According to HSE06, the point defect Ru_C in 4H-SiC (2a site at (0, 0, 0.19)) has a (+2/+1) level relative to the valence band maximum of 0.58 eV, a (+2/+1) level's depth below the conduction band minimum of 2.56 eV, a (+1/0) level relative to the valence band maximum of 1.00 eV, a (+1/0) level's depth below the conduction band minimum of 2.14 eV, a (0/-1) level relative to the valence band maximum of 2.82 eV and a (0/-1) level's depth below the conduction band minimum of 0.33 eV.